The (010) surface of orthorhombic SrPbO3 (space group Pnma) was studied in DFT-PBEsol (remark: may be polar), where its surface energy σ equals 0.92 J m⁻².

The point defect H_i in YSc2N3 (space group No. 164) was studied in a hydrogen-like model (on r2SCAN's band mass) (remark: a hydrogen-like estimate), where its donor ionization energy equals 0.00 eV and its energy separation between the deepest defect level and the nearest band edge equals 0.00 eV.

Within r2SCAN with spin-orbit coupling, Mg3HgTe4 (space group No. 215) is found to have a valley splitting at the valence band maximum (r2SCAN) of 0.000 meV.

Within DFT-HSE06, Sr2MgTeO6 (space group C2/m) is found to have a theoretical smallest direct band-gap energy Eg,dir of 4.58 eV.

cubic niobium(IV) carbide (1 0 0) was studied in RPBE (remark: on (100), O next to Nb, H to C), where its dissociative chemisorption energy of H2O with fragments on neighbouring sites at the RPBE level equals 0.07 eV.

Experiment gives Bi2Se3 (R-3m) a Young's modulus of 58.6 GPa (film, polycrystalline, (00l)-textured, nanoindentation). orthorhombic bismuth triselenide was studied in r2SCAN+D4, where its shear modulus equals 12 GPa and its modulus of elasticity equals 31 GPa.

Within DFT-r2SCAN, SrLaCu4 (space group No. 47) is found to have a formation energy per atom of -0.10 eV per atom.

Within r2SCAN+rVV10, the point defect B_i in Cu3AsTe4 (space group No. 121) (remark: with the framework broken) is found to have a binding energy Eb of one inserted B atom of -1.79 eV.

Within DFT-HSE06, Mg2CdSe3 (space group No. 36) is found to have a theoretical smallest direct band-gap energy Eg,dir of 2.98 eV.

Within r2SCAN+rVV10, Ga4Se3S (space group No. 186) is found to have a formation energy per atom of -0.69 eV per atom.

Cs16Ag7Nd8NiBr48 (space group No. 139) was studied in HSEsol (remark: 4f moments left out; the magnetic order is undecided), where its total magnetic moment per atom equals 0.01 μB per atom.

The (11-22) surface of Sc2HfN3 (space group P-3m1) (sites: 1) was studied in RPA, on RPBE's structures, where its ΔE_H* (RPA) equals -1.41 eV, its ΔE_S* (RPA) equals -4.11 eV and its E_ads(H) − E_ads(S) (RPA) equals 2.70 eV.

Within GW (G₀W₀@r2SCAN), Bi3O2Se3 (space group No. 139) (start: r²SCAN) is found to have a theoretical electronic band gap of 1.03 eV.

NbNi2Se3 (space group P21/m) was studied in r2SCAN+rVV10, where its average volume per atom equals 19.2 A^3/atom.

Within DFT-r2SCAN, Tb5Sb4Te (space group No. 71) is found to have a shear modulus of 42 GPa and a modulus of elasticity of 103 GPa.

Within DFT-r2SCAN, Rh3B (1 0 0) (space group No. 63) (slab: large) is found to have a DFT-r2SCAN CO adsorption energy of -2.14 eV.

Within DFT-r2SCAN, La4CoO8 (1 1 2) (space group No. 65) is found to have a surface energy σ of 0.85 J m⁻².

Within DFT-r2SCAN, the point defect B_i in Ca2Pt6Ge (space group No. 12) is found to have a binding energy Eb of one inserted B atom of 0.02 eV, a ΔV on adding one B atom of 13.0 Å3 and a total magnetic moment of the cell with one extra B atom relative to the pristine cell of 0.00 Bohr magnetons.

SrGd2BeO5 (space group No. 33) was studied in DFT-r2SCAN, where its crystallographic density Dx equals 7.50 g/cm³, its energy above the convex hull of competing phases equals 17 meV per atom and its crystal binding energy relative to isolated atoms equals 6.47 eV per atom.

Hf3Tl (space group I4/mmm) was studied in DFT-r2SCAN, where its average volume per atom equals 21.8 A^3/atom.

Within DFT-r2SCAN, UZrC2 (space group R-3m) (no spin) is found to have a crystallographic density Dx of 10.39 g/cm³, a crystal binding energy relative to isolated atoms of 7.22 eV per atom and an electronic density of states at the Fermi level N(EF) of 0.648 per eV per atom.

discandium carbide (space group No. 164) (NM calculation) was studied in r2SCAN+rVV10, where its crystallographic density Dx equals 3.15 g/cm³, its crystal binding energy relative to isolated atoms equals 5.92 eV per atom and its electronic density of states at the Fermi level N(EF) equals 0.798 per eV per atom.

A dilute Hf solute in Ta3AlC2 (space group P63/mmc) was studied in DFT-r2SCAN, where its ΔH_sol(Hf) equals -1.71 eV, its Hf dissolution enthalpy under solute-saturated conditions equals -0.01 eV and its lattice volume change per dissolved hafnium atom equals 2.1 Å3.

Within GW (G₀W₀@r2SCAN), pseudobrookite-type aluminium titanate is found to have a theoretical electronic band gap of 5.75 eV.

Within DFT-r2SCAN, the (103) surface of WRu3Si2 (space group P4/mmm) is found to have an electron work function of 4.95 eV.

double perovskite neodymium magnesium titanate was studied in DFT-r2SCAN (remark: 4f moments left out), where its total magnetic moment per atom equals 0.00 μB per atom.

Sc5Te4 (space group No. 87) (temperature: 1600) was studied in PET-OMat, by classical dynamics, where its average coefficient of linear thermal expansion between 300 K and 1600 K from MD simulations using a universal machine-learning potential equals 19.6 ppm/K.

Within DFT-r2SCAN, bcc wolfram is found to have a formation energy per atom of 0.00 eV per atom.

Within DFT-r2SCAN, La2PtSi (space group No. 38) is found to have an average volume per atom of 25.9 A^3/atom.

RuAsTe (space group No. 14) was studied in r2SCAN+rVV10, where its formation energy per atom equals -0.49 eV per atom.

Within r2SCAN+rVV10, Ta3O6N (space group Cm) is found to have a formation energy per atom of -2.84 eV per atom.

Ca2Mg3Al (space group No. 166) was studied in r2SCAN+rVV10, where its crystallographic density Dx equals 1.92 g/cm³, its energy above the convex hull of competing phases equals 30 meV per atom, its crystal binding energy relative to isolated atoms equals 2.43 eV per atom and its electronic density of states at the Fermi level N(EF) equals 0.60 per eV per atom.